Simulation summary

Task: estimate the rVV10 result for β-selenium dioxide ((001) in-plane biaxial strain of +1.6%) (remark: without LO-TO splitting).
Answer: highest phonon wavenumber at q = 0 (without LO–TO splitting) 858 1/cm